Calculated properties

* amorphous SiO2 with 4.1 OH per nm², reaction [C6H4N3]* + Mo(CO)6 → [C6H4N3]Mo(CO)5* + CO at a full inhibitor layer of benzotriazole (bound by benzotriazole + OH* → C6H4N3* + H2O; 2.1 per nm²), 1.45 nm² cell, gas at 10 Pa: transition-state theory on optB88-vdW//r2SCAN+rVV10 (remark: not checked against measurements; an unconfirmed saddle; one patch of a glass that a learned potential made; the slab has a lower form; with estimated vibrations) log10 of the net rate per site in s⁻¹, ignoring competing reactions (150 °C) -8.5, log10 of the net rate per site in s⁻¹, ignoring competing reactions (250 °C) -6.9, log10 of the net rate per site in s⁻¹, ignoring competing reactions (350 °C) -5.8